{"formula": "hydroxylated (-111) facet of m-ZrO2 bearing 2.3 terminal and 2.3 bridging OH groups plus 2.3 adsorbed H2O per nm²", "case": "surface Zr atom (bonded to 7 O; 2.7 Å below the surface's top heavy atom; one of 9 alike)", "xc": "PBEsol ΔSCF on r2SCAN+rVV10 geometries", "remark": "its lab check passed, but had no case like this; less sure for a transition metal in a compound", "core-level Zr 3d5/2 binding-energy shift (relative to the substrate's own line) [eV]": 0.14}